Within r²SCAN+rVV10, Na2CoS2 (space group Ibam) is found to have a theoretical E$_{g}$^dir of 1.49 eV. Within r²SCAN, CoThN (space group Cmcm, no. 63) is found to have a crystal density of 10.50 g/cm^3, a cohesive energy of 6.09 eV atom⁻¹ and a density of states at the Fermi level of 0.371 per eV per atom. KNaPd$_{2}$H$_{6}$ (space group Fm-3m, no. 225) was studied in HSE, where its theoretical band gap E$_{g}$ equals 0.0 eV. As measured, HgI2 (P42/nmc) has a band gap of 2.1 eV (tetragonal (red), single crystal). Within HSE, red mercuric iodide is found to have a theoretical band gap E$_{g}$ of 1.9 eV. Within r²SCAN, TiCoGe (space group P-62m, no. 189) is found to have a magnetization M of 0.0 μ_B/atom. Sc$_{2}$PtSn (space group Fm-3m, no. 225) was studied in r²SCAN, where its atomic volume equals 20 Å³/atom. Within r²SCAN, K$_{6}$Pb (space group R-3, no. 148) is found to have a crystal density of 1.55 g/cm^3 and a cohesive energy of 1.17 eV atom⁻¹. Within r²SCAN+rVV10, Si$_{4}$BiAs$_{5}$ (space group P-3m1, no. 164) is found to have a K$_{0}$ of 34 GPa.